Computed values

monoclinic Ac2O6Os (space group #14) | DFT (r2SCAN) | b-axis hole mass m_h,b 4.6 m_0 | a-axis hole mass m_h,a 5.8 m_0 | out-of-plane hole effective mass (⊥ ab) 14 m_0